When LiScRuSn (space group F-43m) is calculated with isotropic Eliashberg theory in PBEsol, the Tc (isotropic Migdal–Eliashberg) is 1.2 K.